Computed values

When the gas-phase dissociative ionization e⁻ + Ir(EtCp)(C2H4)2 → Ir(EtCp)(C2H4)⁺ + C2H4 + 2 e⁻ is calculated with B2GP-PLYP-D3(BJ)//ωB97X-D3(BJ) (remark: not checked against measurements), the thermochemical threshold energy at 0 K is 8.88 eV.

We ran r2SCAN-D4//ωB97X-D3(BJ) on CCl₂⁻ formation by electron impact on gas-phase C₂Cl₄ (ion-pair channel, with CCl₂⁺ as co-product) (parent molecule: tetrachloroethylene) (remark: not checked against measurements) and found that its thermochemical threshold energy at 0 K is 12.01 eV.

When polar o-HfO₂ with 3.12% of the cations replaced by Sr and 1.56% of the O sites left vacant as compensation ((111) film, -3% biaxial strain, Hf₃₁SrO₆₃ SQS cell, homogeneous polarization switching with polar and spacer layers interchanged) is calculated with r2SCAN+rVV10, the volume per cation site (at the transition state) is 33.05 Å³ and the computed band gap (at the transition state) is 4.3 eV.

When amorphous indium gallium zinc oxide (In:Ga:Zn = 1:1:4 in atomic ratio) with interstitial oxygen (O_a–O_b peroxo species when q = 0, r(O_a–Zn) = 2.00 Å, r(O_a–In) = 2.23 Å, r(O_b–Zn) = 1.97, 1.98 Å) is calculated with DD-PBE0 (remark: a learned potential made the glass; not checked against measurements, and a related check on crystals missed; a single hole may be bound too weakly; one site in one model; includes a lasting rearrangement of the glass; a lower form of another sort isn't counted), the effective correlation energy U is -0.62 eV.

We ran r2SCAN+rVV10 on an Al atom (in AlCl3; bonded to 3 Cl, and to 2 Si and 2 Ti of the surface) of reacted AlCl3 (inserted into a surface bond) on clean C54-TiSi₂(001) (coverage 0.64 × 10¹⁴ cm⁻²) (remark: the thin slab distorts; the surface is metastable, as it has a lower form; other products may be lower) and found that its height above the adsorbate-free surface's top heavy atom is 1.3 Å.

We ran rev-vdW-DF2 on solid ZrBr4 (molecular crystal, space group Pa-3, 8 formula units per primitive cell, hypothetical packing copied from the Ti analogue) (remark: this method missed its lab check on differences between like compounds; probably too high, as the crystal has no thermal expansion or disorder; the real compound may be bridged, and far less volatile) and found that its sublimation entropy at 298 K and 1 bar is 161 J/(mol K).

When a neutral Ar atom interacting with a neutral Au atom in vacuum (lowest state identified, atoms colliding head-on, vs. initial relative kinetic energy) is calculated with scalar-relativistic Hartree-Fock (remark: not checked against measurements), the distance of closest approach (at 1 eV) is 2.405 Å, the distance of closest approach (at 3 eV) is 2.021 Å, the distance of closest approach (at 10 eV) is 1.682 Å, the distance of closest approach (at 30 eV) is 1.401 Å, the distance of closest approach (at 100 eV) is 1.102 Å and the distance of closest approach (at 300 eV) is 0.857 Å.

When the aqueous cleavage of the Si-N bond of Si(OH)3-N(SiH3)2 (a cluster model of silicon nitride) by water (helped by NH3) (3 further explicit waters, etchant at 1 mol/L, associative path) is calculated with PBE0-D3(BJ)/SMD//B3LYP-D4 (remark: this method missed its lab check; the change with temperature is unreliable; ωB97M-V's Si-N barriers are far below those from measured etch rates), the log10 of the Eyring rate per bond in s⁻¹ (80 °C, 1 mol/L of etchant) is 0.7.

We ran PBEsol ΔSCF on HSE06 geometries on an O atom (bonded to 1 Si at 1.69 Å, 1 Zr at 2.17 Å and 1 Hf at 2.24 Å; 3.7 Å from the defect's centre; 1.2 Å into the orthorhombic Hf0.5Zr0.5O2 from the interface) at an O vacancy (charge +2; 2.1 Å into the amorphous SiO2 from the interface) in a stack of (100)-oriented orthorhombic Hf₀.₅Zr₀.₅O₂ on amorphous SiO₂ (remark: atoms' shifts narrowly missed their lab check; one small model of the interface; the alloy is an ordered stand-in; includes a wider rearrangement of the stack) and found that its core-level O 1s binding-energy shift (relative to the same atom without the defect) is 0.82 eV, its initial-state part of the O 1s shift (relative to the same atom without the defect) is 0.39 eV and its final-state (screening) part of the O 1s shift (relative to the same atom without the defect) is 0.43 eV.

We ran harmonic transition-state theory on RPBE//rev-vdW-DF2 on the reaction SiH3N(C(CH3)(NCH3))(CH3)* → SiH2N(C(CH3)(NCH3))(CH3)* + H* on Si-terminated CoSi2(111) (remark: the saddle is mainly another motion than the bond's breaking) and found that its log10 of the backward rate constant in s⁻¹ (300 °C, per site at unit coverages) is -5.0 and its log10 of the reaction probability per collision from the gas (300 °C) is -15.0.

When a surface Al atom (bonded to 9 Al, and to Mo of the adsorbate; 1.5 Å below the adsorbate-free surface's top heavy atom) beside the adsorbed product of the step MoCl4* → MoCl3* + Cl* (earlier: MoCl5 dissociates at its bond to Cl) on adsorbate-free Al(111) (coverage 0.91 × 10¹⁴ cm⁻²) is calculated with PBEsol ΔSCF on r2SCAN+rVV10 geometries (remark: its lab check passed, but had no case like this; the product may have lower forms), the core-level Al 2p3/2 binding energy (from the Fermi level, calibrated to one measured line) is 72.71 eV and the core-level Al 2p3/2 binding-energy shift (relative to the substrate's own line) is 0.06 eV.

When F on the O site in B-Ta₂O₅ (occupying 8f with 2 Ta neighbours averaging 1.92 Å, pure elements as chemical-potential references) is calculated with r2SCAN with HSE06 band edges (remark: not checked against measurements), the formation energy with Fermi level in mid gap is -1.52 eV and the most stable charge with Fermi level in mid gap is 1 e.